First-principles data

Compound; Space group; System; Functional; Remark; Result
cubic ZrN; -; (110)-plane biaxial strain: +1.5%; r2SCAN; -; "density of electronic states g(E) within roughly 0.2 eV on either side of the Fermi level 0.331 states/eV per atom; average electron speed at the Fermi level 10.11 10⁵ m/s; strain energy Es 8.538 meV/atom; average in-plane stress (σxx + σyy)/2 (tensile > 0) 7.272 GPa"
Hf2TiC3; P-3m1; -1.5% biaxial strain in the (0001) plane; LDA (VWN); -; density of electronic states g(E) within roughly 0.2 eV on either side of the Fermi level 0.152 states/eV per atom
Si4C3Ge; P3m1, trigonal; at a pressure of 4.5 GPa; LDA; -; density of electronic states g(E) within roughly 0.2 eV on either side of the Fermi level 0.217 states/eV per atom
Ni4GeSi3; Pm, monoclinic; at the lattice parameters of Pt4GeSi3; PBE; -; density of electronic states g(E) within roughly 0.2 eV on either side of the Fermi level 0.376 states/eV per atom
NaPt3C; P6/mmm, hexagonal; at the lattice parameters of NaPt3B; r2SCAN; -; density of electronic states g(E) within roughly 0.2 eV on either side of the Fermi level 0.187 states/eV per atom
In4P3As; R-3m, rhombohedral; (10-10)-plane biaxial strain: -1.6%; PBEsol; -; "density of electronic states g(E) within roughly 0.2 eV on either side of the Fermi level 0.481 states/eV per atom; strain energy Es 4.355 meV/atom; average in-plane stress (σxx + σyy)/2 (tensile > 0) -2.191 GPa"
Ca2FeI6; Fm-3m, cubic; -; LDA; doubtful; density of electronic states g(E) within roughly 0.2 eV on either side of the Fermi level 0.152 states/eV per atom
TaNbC; P3m1, trigonal; (10-10)-plane biaxial strain: +3%; rSCAN; doubtful: the k-mesh, or the interpolation on it, may be too coarse; density of electronic states g(E) within roughly 0.2 eV on either side of the Fermi level 0.278 states/eV per atom
Pd5AuSn2; Amm2, orthorhombic; at a pressure of 4 GPa; PBEsol; -; density of electronic states g(E) within roughly 0.2 eV on either side of the Fermi level 0.360 states/eV per atom
C49-TiSi2; -; -; revPBE; -; density of electronic states g(E) within roughly 0.2 eV on either side of the Fermi level 0.269 states/eV per atom
Mo6PtSi; Pm-3, cubic; -; PBE; doubtful; density of electronic states g(E) within roughly 0.2 eV on either side of the Fermi level 0.431 states/eV per atom
CsCl-type MgLa; -; -; PBE; -; "density of electronic states g(E) within roughly 0.2 eV on either side of the Fermi level 0.988 states/eV per atom; average electron speed at the Fermi level 3.715 10⁵ m/s; direction-averaged Drude plasma frequency 3.806 eV; orientation-averaged ρλ product 14.49 10⁻¹⁶ Ω m²"